PET-OMAD-S+D3(BJ) (machine-learned potential) run on monoclinic Bi4SeS5 (Pm), isolated sheet, 2-layer stack finished: cleaving energy = 0.6 J/m^2
DFT-PBEsol run on tetragonal Al3PAs2 (I-4m2), neutral arsenic-site vacancy, 54 atoms/cell (remark: doubtful: the moment doesn't fit the electron count, so bands are partly filled on this k-mesh) finished: total spin moment ms of the cell = 0.553 μB, largest on-site spin moment = 0.022 μB
PBE+D3(BJ) run on β-AlGaO3(1 0 0) (C2/m), film 17.7 angstroms in thickness finished: ionization potential (IP) = 6.8 eV
DFT-PBEsol run on NiFe, (001) film, about 9 Å thick ({10-10} on the underlying hexagonal axes) finished: magnetic moment per atom = 1.7 μ_B/atom
DFT-r2SCAN run on tetragonal AgBS2 (I-42d) finished: computed largest Eg near the Fermi energy = 2.384 eV, computed HOMO-LUMO gap = 2.384 eV
DFT-PBEsol run on orthorhombic Cd2SiO4 (Imma) finished: ρ = 6.327 g/cm3, average nearest-neighbor distance = 1.918 Å, lattice parameter a = 5.827 Å, b lattice parameter = 6.136 Å, unit cell dimension c = 9.305 Å, average bond length from Si to its 6 closest atoms = 1.852 Å
DFT-PBE run on orthorhombic Zr2SrBaO6 (Amm2) finished: ρ = 5.682 g/cm3, average nearest-neighbor distance = 2.223 Å, lattice parameter a = 4.203 Å, b lattice parameter = 8.327 Å, average bond length from Zr to its 5 closest atoms = 2.095 Å
DFT-PBEsol run on FeAsCl (Pmn21), (010) surface, 5.7 Å film (remark: doubtful) finished: E_surf = 1.8 J/m^2
r2SCAN+D3(BJ) run on triclinic Ga3AlIn4P4As4 (P1) (remark: doubtful: it includes the strain energy of another functional's geometry) finished: ΔHf = -0.4 eV/atom
DFT-PBE run on fcc In(1 1 1), film 8.3 angstroms in thickness finished: average nearest-neighbor distance = 3.346 Å, distance between the top and bottom atomic planes of the slab = 5.431 Å, separation of the closest pair of atoms = 3.346 Å
PBE+D3 run on AlBNP (P3m1), neutral N vacancy, under -1% of biaxial strain in the (0001) plane (on the ordered crystal's own axes), 36-atom cell (remark: doubtful: the moment doesn't fit the electron count, so bands are partly filled on this k-mesh) finished: total spin moment ms of the cell = 0.517 μB, largest on-site spin moment = 0.169 μB
DFT-PBEsol run on CsCl-type CoHf(1 1 0), film 6.6 angstroms in thickness (remark: not the ground state; doubtful) finished: near-Fermi-level density of states (DOS, window half-width ≈ 0.2 eV) = 0.717 states/eV per atom, spin polarisation near the Fermi level = -2.30 %, largest on-site spin moment = 0.174 μB